According to r²SCAN+rVV10, an isolated slab with 4 metal-atom layers built from bulk P42/nmc Hf<sub>0.5</sub>Zr<sub>0.5</sub>O<sub>2</sub> in the (001) orientation (indexed on a 3.6 × 3.6 × 5.2 Å cell, Hf and Zr in alternate planes, in-plane lattice relaxed, with areas as cut, bare) (remark: not checked against measurements; the film left that phase as it relaxed, and what it became depends on the search) has an average bond distance in metal layer 1 counting inward from the surface (mean of top and bottom) of 2.066 angstrom and an average bond distance in metal layer 2 counting inward from the surface (mean of top and bottom) of 2.117 angstrom.
At the r²SCAN+rVV10 level, a free-standing (111) slab of polar orthorhombic (Pca21) HfO<sub>2</sub> with 5 cation layers (polar c axis, coverage of 1 HF per 45 Å² on each face) (remark: not checked against measurements) shows an average nearest-neighbour bond length in cation plane 1 starting from the polarisation's positive face of 2.108 angstrom, an average nearest-neighbour bond length in cation plane 2 starting from the polarisation's positive face of 2.123 angstrom, an average nearest-neighbour bond length in cation plane 3 starting from the polarisation's positive face of 2.121 angstrom, an average nearest-neighbour bond length in cation plane 4 starting from the polarisation's positive face of 2.120 angstrom and an average nearest-neighbour bond length in cation plane 5 starting from the polarisation's positive face of 2.106 angstrom.
According to r²SCAN+rVV10, a free-standing (011) film of 8 cation layers cut from monoclinic (P21/c) ZrO2 (at +3% biaxial strain, bare) (remark: not checked against measurements) has an average bond distance in metal layer 1 counting inward from the surface (mean of top and bottom) of 2.072 angstrom, an average bond distance in metal layer 2 counting inward from the surface (mean of top and bottom) of 2.146 angstrom, an average bond distance in metal layer 3 counting inward from the surface (mean of top and bottom) of 2.145 angstrom and an average bond distance in metal layer 4 counting inward from the surface (mean of top and bottom) of 2.156 angstrom.
At the r²SCAN+rVV10 level, a freestanding AlN thin film with (0001) orientation and 6 cation layers derived from the wurtzite structure (P63mc) (3 each of F⁻ and H⁺ adsorbed on the positive and negative surfaces, respectively, per 2×2 cell of 33 Å²) (remark: not checked against measurements) shows an average nearest-neighbour bond length in cation plane 1 starting from the polarisation's positive face of 1.855 angstrom, an average nearest-neighbour bond length in cation plane 2 starting from the polarisation's positive face of 1.892 angstrom, an average nearest-neighbour bond length in cation plane 3 starting from the polarisation's positive face of 1.890 angstrom, an average nearest-neighbour bond length in cation plane 4 starting from the polarisation's positive face of 1.890 angstrom, an average nearest-neighbour bond length in cation plane 5 starting from the polarisation's positive face of 1.890 angstrom and an average nearest-neighbour bond length in cation plane 6 starting from the polarisation's positive face of 1.876 angstrom.
At the r²SCAN+rVV10 level, a freestanding (100)-oriented rutile TiO<sub>2</sub> (P42/mnm) film 2 cation layers thick (before adsorption) (remark: not checked against measurements; the film left that phase as it relaxed, and what it became depends on the search) shows an average bond distance in metal layer 1 counting inward from the surface (mean of top and bottom) of 1.869 angstrom.